{"compound": "PbSn₄Se₅", "space_group": "#139", "system": "(100) slab, film 8.5 angstroms in thickness", "method": "HSE03", "CBM depth below vacuum [eV]": 3.58}